Simulation summary

We ran TASK on r²SCAN geometries on InAlP₂:Se (space group P-4m2) with Se substituting 3.12% of P, [Se_P] = 6.8×10²⁰ cm⁻³ (ordered alloy, periodic dopants in charge state q = 0, undoped lattice parameters from r2SCAN, w/o SOC) (remark: not checked against measurements; the sampled k-points may miss some valleys) and found that its εF − εc is 0.158 eV.

When iodine-doped cubic ZnS (space group F-43m), 3.12% S-site substitution, 8.0×10²⁰ cm⁻³ (periodic neutral impurities, r2SCAN lattice of the undoped host, spin-orbit coupling neglected) is calculated with HSE06 on r²SCAN geometries (remark: not checked against measurements), the εF − εc for rigid undoped-host bands at matched electron concentration is 1.032 eV and the DOS(EF) of the pristine host under equivalent rigid-band electron doping is 2.6e+21 per eV per cm³.